Formula  Symmetry  System  Theory  Remark  Defect formation energy [eV]
AtO6RhSr  #149  neutral interstitial strontium, 27-atom simulation cell, with respect to the elemental phases  LAK  doubtful: it includes the strain energy of another functional's geometry  -2.81
Cr2SnTe4  #141  neutral tin vacancy defect, 28-atom simulation cell, with respect to the elemental phases  MS0  doubtful: it includes the strain energy of another functional's geometry  -0.16